First-principles data

| Formula | Space group | Case | Functional | Remark | Density of states within about 0.4 eV of the Fermi level [states/eV per atom] | Spin polarisation near the Fermi level [%] |
|---|---|---|---|---|---|---|
| Co<sub>2</sub>NiP<sub>2</sub>Rh | No. 189 | at 10 gigapascals | GGA-PBE | doubtful | 0.776 | -18.76 |